Computed values

reaction SiH3SiH2SiH2* → SiH3SiH2* + SiH2* on Si/Ti-terminated C54-TiSi2(131) (axes a < b < c) by harmonic transition-state theory on RPBE//rev-vdW-DF2 (remark: a bond is so stretched that an adsorbate may be little more than its pieces; the barrier may be too low, as DFT didn't follow the whole path) -> base-10 logarithm of the forward reaction rate constant in s⁻¹ at 200 °C 6.2, base-10 logarithm of the forward reaction rate constant in s⁻¹ at 300 °C 7.5, base-10 logarithm of the forward reaction rate constant in s⁻¹ at 400 °C 8.4